We ran r2SCAN+rVV10 on hexagonal antiperovskite Ba3BiN and found that its mean atoms-in-molecules (AIM) charge on Ba is 1.23 e, its mean atoms-in-molecules (AIM) charge on Bi is -1.89 e and its mean atoms-in-molecules (AIM) charge on N is -1.79 e. When C6H6ClN5 in P21 is calculated with r2SCAN+rVV10, the mean atoms-in-molecules (AIM) charge on C is 0.36 e, the mean atoms-in-molecules (AIM) charge on H is 0.28 e, the mean atoms-in-molecules (AIM) charge on N is -0.62 e and the mean atoms-in-molecules (AIM) charge on Cl is -0.75 e.